Calculated properties

We ran r²SCAN+rVV10 on AuFrSiS3 (C2/m) (at 300 K) and found that its median speed (heat carriers along the worst direction) is 0.77 km/s and its median lifetime (heat carriers along the worst direction) is 11 ps.
When La4O4Se3 (Amm2) (at 600 K) is calculated with r2SCAN, the lattice thermal conductivity within one 100 nm grain (a) is 2.1 W/(m K), the lattice thermal conductivity within one 100 nm grain (b) is 2.6 W/(m K) and the lattice thermal conductivity within one 100 nm grain (c) is 0.98 W/(m K).
We ran r²SCAN+U+rVV10 on CsVBr3 (P63/mmc) (at 300 K) and found that its lattice thermal conductivity (a) is 0.56 W/(m K), its lattice thermal conductivity (b) is 0.56 W/(m K) and its lattice thermal conductivity (c) is 2.0 W/(m K).
When holes in Sr3ScRhO6 (R-3c) is calculated with r²SCAN with spin–orbit coupling, the Seebeck coefficient at 600 K (doping 1e+18 per cm³) is 781 μV/K, the Seebeck coefficient at 600 K (doping 1e+19 per cm³) is 583 μV/K, the Seebeck coefficient at 600 K (doping 1e+20 per cm³) is 386 μV/K and the Seebeck coefficient at 600 K (doping 1e+21 per cm³) is 193 μV/K.
When GdLa15O24 (C2) (at 300 K) is calculated with r2SCAN, the lattice thermal conductivity (a) is 5.7 W/(m K), the lattice thermal conductivity (b) is 6.2 W/(m K) and the lattice thermal conductivity (c) is 6.0 W/(m K).
We ran r2SCAN on chalcopyrite InGaP2 (I-42d) and found that its highest phonon frequency is 385 cm-1, its highest longitudinal phonon frequency at gamma is 385 cm-1, its mean phonon frequency is 227 cm-1, its Debye temperature of the mean phonon frequency is 436 K, its widest phonon gap is 84 cm-1 and its zero point energy is 42.3 meV/atom. In experiments on Ga0.5In0.5P (R3m), the zone-centre LO phonon is 360 cm⁻¹ (film, InP-like LO mode, spontaneously ordered alloy, approximate, Raman scattering).
When HfS2 (hafnium(IV) sulfide) (Fd-3m) is calculated with HSE06 with spin–orbit coupling, the undoped carriers of each sign (900 K) is 1.9e+16 per cm³.
When MnEuSbF (P4/nmm) is calculated with r2SCAN (remark: may be too low, without LO-TO splitting), the highest phonon frequency is 269 cm-1.
We ran r2SCAN on GaTaO4 (gallium orthotantalate) (Cmmm) (at 300 K) and found that its median speed (heat carriers along the worst direction) is 2.4 km/s and its median lifetime (heat carriers along the worst direction) is 5.3 ps.
When MgBa3GeN4 (Pnna) is calculated with r2SCAN, the mean on site force constant (Ba) is 88 N/m, the mean on site force constant (Mg) is 174 N/m, the mean on site force constant (Ge) is 358 N/m and the mean on site force constant (N) is 154 N/m.
When mobile holes (h⁺) in CsAuF4 (cesium tetrafluoroaurate(III)) (Immm) is calculated with HSE06 with spin–orbit coupling, the Seebeck coefficient at 900 K (doping 1e+18 per cm³) is 763 μV/K, the Seebeck coefficient at 900 K (doping 1e+19 per cm³) is 564 μV/K, the Seebeck coefficient at 900 K (doping 1e+20 per cm³) is 366 μV/K and the Seebeck coefficient at 900 K (doping 1e+21 per cm³) is 166 μV/K.
When W4Zn3MgO16 (P2) is calculated with r2SCAN, the largest longitudinal e is 0.26 C/m², the largest longitudinal d is 2.3 pC/N, the largest shear d is 5.5 pC/N, the size of hydrostatic d is 0.8 pC/N, the largest longitudinal g is 16.7 mV m/N and the largest thickness coupling k2 is 0.2 %.